crystal	symmetry	theory	transverse speed of sound in a polycrystal [km/s]	elastic Debye temperature [K]
C1 Ge4 Si9	Cm	PBEsol	4.210	520.6
Mo4 Pd4 V1 W7	I4mm	PET-MAD-S 1.6 (machine-learned potential)	2.337	313.6
Ge1 S3 Sc5 Se2	C2/m	r2SCAN	3.704	443.9
Ag2 Pt2 Ta1	Cm	r2SCAN	2.126	280.4
ordered Zr1.5Ti0.5B	Cm	r2SCAN	3.640	477.8
Co1 Fe1 In2 Ti4	P-1	PET-OMat-S (machine-learned potential)	2.319	301.9
Ag4 Al1 Au3 Cu1	Cm	EAM (force field)	1.698	224.9
Co4 Fe2 Ni3 Pd1	P1	EAM (force field)	2.486	367.5